Simulation summary

LuLaO₃ (P3m1, trigonal), at 4 GPa
functional: PBE+D3(BJ)
V/N: 13.9 A^3/atom

TiWO₄ (I4̄m2, tetragonal)
functional: PBE
elastic stiffness constant C33: 220.6 GPa
elastic stiffness constant C44: 57.72 GPa